With DFT-PBEsol, we obtain for TiCrC₂(10-12) surface [P6₃/mmc] (spin-restricted) a surface energy per unit area of 2.64 J/m².